DFT results

According to RPBE-D3//r2SCAN+rVV10, SiCl4 adsorbed on graphite(0001) (coverage 0.77 × 10¹⁴ cm⁻², molecular state) (remark: not checked against measurements) has an adsorption energy E$_{ads}$ (negative = exothermic) of -0.39 eV.